Computed values

compound; symmetry; method; density of states at the Fermi level with spin-orbit coupling [per eV per atom]
Na3Tl2NbSe6; C2/m; r2SCAN+rVV10; 0.14